Calculated properties

Q: What does r2SCAN meta-GGA give for HfMg₃Rh₄ (space group R-3m)?
A: The mean Mg Bader volume is 5.2 Å^3, the mean Hf Bader volume is 12.7 Å^3 and the mean Rh Bader volume is 23.6 Å^3.